Simulation summary

Compound & Symmetry & System & Theory & Remark & Surface energy [J m⁻²] \\
\hline
zinc-blende InSb & F-43m & (110) surface, 7.0 Å film & r2SCAN+rVV10 & doubtful: it includes the strain energy of another functional's geometry & 0.6 \\
ordered Hg0.5Cd0.5S0.5Te0.5 & P3m1 & (11-20) surface plane, t_film = 6.5 Å & PET-OMat-S (machine-learned potential) & - & 0.1 \\